r²SCAN+rVV10 gives monoclinic C$_7$H$_6$CoN$_4$ [C2/c] a ∂E$_g$/∂p of -20.3 meV/GPa, a theoretical band gap volume deformation potential of 0.33 eV, a theoretical hydrostatic deformation potential of the lowest direct gap (dE/d ln V) of 0.35 eV, a relative change in magnetic moment per unit volumetric strain, (dM/M)/(dV/V) of 0.02 and a B of 16.0 GPa. r²SCAN gives orthorhombic Y$_4$BS$_3$ [Cmmm] a modulus of rigidity (G) of 63.6 GPa, a tensile modulus of 155 GPa, a Poisson's ratio of 0.22, a ρ of 4.58 g cm⁻³, a B of 90.6 GPa and a Ranganathan–Ostoja-Starzewski anisotropy index of 0.34. r²SCAN gives tetragonal ZrMg$_3$Sc$_4$ [P4/mmm] a plasma frequency of 3.06 eV, an rms Fermi velocity ⟨v_F²⟩^(1/2) of 3.21 ×10⁵ m/s, a resistivity–mean free path product (ρλ) of 18.6 ×10⁻¹⁶ Ω m², a plasma frequency along the direction where it is lowest of 1.80 eV, a largest intraband plasma frequency of 3.52 eV and an electrical resistivity times electron mean free path (ρ·λ) for transport along the best axis of 14.3 ×10⁻¹⁶ Ω m². r²SCAN shifted to the HSE06 gap predicts that orthorhombic SnZnCd$_2$F$_8$ [Cmmm] has a n$_∞$ of 1.68, a high-frequency dielectric constant ε$_∞$ of 2.82, a refractive index at 589 nm of 1.72, an optical birefringence (λ → ∞) of 0.021, a Δn(589 nm) of 0.012 and an Abbe number of 20. r²SCAN gives rhombohedral Ag$_2$Ni$_{15}$La$_2$ [R$\bar{3}$m] a distance between nearest nickel atoms of 2.41 angstrom, a distance between nearest silver atoms of 2.54 angstrom and a first-neighbor distance r(La–Ag) of 2.98 angstrom. r²SCAN+rVV10 shifted to the HSE06 gap predicts that C8H10ClN3O2 [P-1] has an energy at which direct absorption first reaches 1 per micrometre of 4.00 eV, a theoretical absorption edge offset above E$_g$ of 0.05 eV, an energy at which direct absorption first reaches 10 per micrometre of 4.51 eV, a direct-transition absorption coefficient α(589 nm) of 0.00 per μm and an ideal solar cell efficiency for a 0.5 μm thick absorber with direct absorption only of 0.0 %. r²SCAN+rVV10 predicts that cubic Cu$_4$Tm$_2$Rb$_3$Br$_{13}$ [Pn$\bar{3}$] has an electron DOS mass m$_{de}$ of 0.39 m₀, an electron effective density of states (Nc) at room temperature of 6.1e+18 cm^-3, a splitting between the lowest and second-lowest conduction bands of 0.28 eV, an effective mass of holes of 12 m₀, a m*$_{DOS}$,h of 12 m₀ and an effective density of states in the valence band at room temperature of 1.1e+21 cm^-3. r²SCAN predicts that trigonal SnPd$_2$S$_3$ [P$\bar{3}$m1] has a modulus of rigidity (G) of 21.5 GPa, a tensile modulus of 57.1 GPa, a Poisson's ratio of 0.33, a ρ of 6.11 g cm⁻³, a B of 53.9 GPa and a Ranganathan–Ostoja-Starzewski anisotropy index of 1.1. r²SCAN predicts that orthorhombic RhCeSi$_2$ [Cmcm] has a first-neighbor distance r(Rh–Si) of 2.36 angstrom and a first-neighbor distance r(Ce–Si) of 3.18 angstrom. r²SCAN predicts that monoclinic Nb$_3$S$_4$ [C2/m] has a modulus of rigidity (G) of 65.9 GPa, a tensile modulus of 165 GPa, a Poisson's ratio of 0.25, a ρ of 5.36 g cm⁻³, a B of 109 GPa and a Ranganathan–Ostoja-Starzewski anisotropy index of 0.36. r²SCAN+U predicts that Mn3Sn(PO4)6 [P1] has a P 3p electron count per atom (filled states) of 1.0, a P 3p-band center vs. VBM (occupied states) of -5.00 eV, an O 2p electron count per atom (filled states) of 5.0 and an O 2p-band center vs. VBM (occupied states) of -2.80 eV. r²SCAN gives YPd4CuIn2 [R-3m] an In 5s electron count per atom (filled states) of 1.1, a band center ε_5s − E$_F$ of occupied In states of -6.25 eV, an In 5p electron count per atom (filled states) of 2.2 and a band center ε_5p − E$_F$ of occupied In states of -3.13 eV.